First-principles data

| compound | symmetry | case | functional | remark | result |
|---|---|---|---|---|---|
| C14 TiZn2 | P6_3/mmc | - | rev-vdW-DF2 | - | closest Ti–Ti separation 2.942 Å; closest Ti-Zn contact 2.922 Å; closest Zn–Zn separation 2.441 Å |
| (30-32)[1-210] STGB in hcp Ti | - | - | r²SCAN | may depend on the cell's size | shortest titanium-titanium distance 2.61 Å |
| Ti-decorated Σ9 (114)[1-10] symmetric tilt grain boundary in fcc Cu | - | substitutional at Cu site, 3.69 solute atoms/nm² | r²SCAN | a lower structure may exist | shortest titanium-titanium distance 2.53 Å; smallest distance between an titanium atom and any copper atom 2.64 Å; Bader-analysis charge state of the titanium solute (negative = electrons gained) 1.11 e; change in grain boundary normal expansion with respect to the clean boundary 0.15 Å |